Calculated properties

Q: What does HSE give for Sr3Bi2Te2S4 in R-3m?
A: The computed least direct gap is 1.56 eV.